formula & symmetry & method & remark & result \\
\hline
Co2O(PO4) & I41/amd & r²SCAN+U & - & density 4.38 g/cm³; states at Fermi level 0.116 per eV per atom \\
RuNiW & Pmn2₁ & DFT-r2SCAN & - & volume 13.3 Å³/atom \\
double perovskite CuBiCs₂Cl₆(211) surface & Fm-3m & DFT-r2SCAN & perhaps lowered by a distortion & surface energy 0.21 J/m2 \\
MgLiCsCl₄ & P6₃ & DFT-r2SCAN & - & calculated band gap 5.92 eV \\